Formula, Space group, Case, Functional, Remark, Result
α-PdCl2(110) surface, -, "reaction Pd(CO)2* + 2 Cl* → Pd vacancy + PdCl2(CO)2(g) at a top Pd atom (originally bonded to 4 Cl), simulation cell with a 1.55 nm² cross-section parallel to the surface", HSE06-D3(BJ)//r2SCAN+rVV10, not checked against measurements; a state may be metastable, desorption energy of the etch product 3.04 eV
diamond-cubic Ge, Fd-3m, "interstitial Mg, charge +2", HSE06 (partly with r2SCAN force constants) + T-matrix, not checked against measurements, resonant phonon-scattering frequency 4.6 THz
ligand redistribution Co(CH2CHCH2)(CO)3(g) + SiH2Cl2(g) → CoCl(CO)3(g) + SiH2ClCH2CHCH2(g), -, -, ωB97M-V//ωB97X-D3(BJ), -, "Eckart tunneling factor at the highest transition state (100 °C, triplet path) 1; Eckart tunneling factor at the highest transition state (200 °C, triplet path) 1; Eckart tunneling factor at the highest transition state (300 °C, triplet path) 1; Eckart tunneling factor at the highest transition state (400 °C, triplet path) 1"
isolated neutral Y–Lu atom pair, -, "different orbitals for different spins, lowest state found", scalar-relativistic PBE0, unlike r2SCAN's, net number of unpaired spins (1.2 Å apart) 4; net number of unpaired spins (1.8 Å apart) 0.00; net number of unpaired spins (2.2 Å apart) 0.00